Computed values

Q: What does LDA give for Ge5Sn3 (space group #115)?
A: The density of states within about 0.2 eV of the Fermi level is 0.133 states/eV per atom.

Task: estimate the rVV10 result for Hf2SnSSe5 (space group Cm) (+3% uniaxial strain along [010]).
Answer: energy relative to the unstrained cell 6.200 meV/atom and uniaxial stress, positive in tension 2.514 GPa

Q: What does PET-OMat-S (machine-learned potential) give for Ti3Bi2 (space group R-3m)?
A: The volume is 21.8 Å³/atom.

Task: estimate the HSE06 result for TiIrAl (space group #189).
Answer: density of states within about 0.2 eV of the Fermi level 0.055 states/eV per atom